1. amorphous SiO2 with 4.1 OH/nm², band of the antisymmetric C-H stretch of CH3 bonded to C (2 modes per cell) at the reacting site after the step O-H* + O-Si(nPr)Cl2* → (O)2Si(nPr)Cl* + HCl (earlier: Si(nPr)Cl3 binds at O-H and loses Cl as HCl), 1.5 nm² supercell: rev-vdW-DF2 (remark: such values missed their lab check in r2SCAN+rVV10; one small patch, and a learned potential made the glass; the product may have lower forms) intensity-weighted band center in the harmonic approximation 3010 cm^-1
2. 4H-SiC (P63mc), C_Si–B_Si complex, 4H polytype, charge 0, C1 symmetry, local vibrational mode: the 2nd highest of 5 found about its light atoms, mostly of atoms other than the defect's C and B, in a phonon gap: PBEsol at r2SCAN's lattice (remark: its lab check passed, but had no case like this; further local modes may be missing) harmonic vibrational frequency 701 cm^-1
3. polar orthorhombic HfO2 (Pca21), H_i–Sc_Hf complex, charge -2, C1 symmetry, local vibrational mode: the 2nd highest of 3: r2SCAN harmonic vibrational frequency 1369 cm^-1, ω_harm (defect H → D) 985 cm^-1
4. otherwise hydrogen-terminated Si(110) surface, band of the bend of SiH bonded to three Si (6 modes per cell) beside the reacting site before the step SiHCl3(g) → SiHCl2* + Cl* (at two bonded surface atoms (bare Si and bare Si)), 1.3 nm² supercell: PBEsol intensity-weighted band center in the harmonic approximation 585 cm^-1
5. bare Mo(110), band of the symmetric Mo-C stretch of C bonded to three Mo, O and Ru (mixed with the skeletal bend at C bonded to three Mo, O and Ru; symmetric Ru-C stretch of C bonded to three Mo, O and Ru; the higher in wavenumber of 2 such; one mode per cell) at the reacting site after the step Ru(dmbd)(CO)3 → Ru(dmbd)(CO)2* + CO* (dmbd = 2,3-dimethylbutadiene), 1.1 nm² cell: rev-vdW-DF2 (remark: such values missed their lab check in r2SCAN+rVV10; the product may have lower forms) harmonic frequency 601 cm^-1
6. adsorbate-free Ru(0001), band of the rock of CH3 bonded to Ru and Si (mixed with the rock of CH3 bonded to Si; the highest in wavenumber of 3 such; one mode per cell) at the reacting site before the step SiMe3* → SiMe2* + Me* (earlier: SiMe3(NMe2) dissociates at its bond to NMe2), 1.0 nm² supercell: PBEsol (remark: such values missed their lab check in r2SCAN+rVV10) harmonic frequency 801 cm^-1
7. β-Si3N4(0001) with 6.0 NH2 and 6.0 NH per nm², band of the rock of NH2 bonded to Si (mixed with the bend of NH bonded to two Si; the lower in wavenumber of 2 such; one mode per cell) at the reacting site before the step N-MoF5* + NH3 → N-MoF4(NH2)* + HF (earlier: MoF6 binds at N-H and loses F as HF; one surface proton had also moved), 1.5 nm² cell: rev-vdW-DF2 (remark: such values missed their lab check in r2SCAN+rVV10) harmonic frequency 791 cm^-1
8. amorphous InGaZnO4 with 6.9 OH/nm², band of the bend of OH bonded to two Zn (mixed with the bend of OH bonded to Ga; bend of OH bonded to Al and In; the higher in wavenumber of 2 such; one mode per cell) at the reacting site before the step O-H* + O-AlCl2* → (O)2AlCl* + HCl (earlier: AlCl3 monomer binds at O-H and loses Cl as HCl), 1.2 nm² supercell: r2SCAN+rVV10 (remark: such values missed their lab check in r2SCAN+rVV10; one small patch, and a learned potential made the glass; other bonds also changed, which the equation doesn't show) harmonic frequency 871 cm^-1, harmonic band position after H → D exchange 638 cm^-1